Calculations on S3 Se1 Te2 V3 (Cm, No. 8) (with the lattice vectors of Mo3S3SeTe2) with DFT-r2SCAN yield a largest spin moment on one atom of 1.030 μB.
With B1WC, we obtain for Mg3 Mn3 Se4 Te2 (P3m1, No. 156) (remark: not the ground state) a largest spin moment on one atom of 4.504 μB.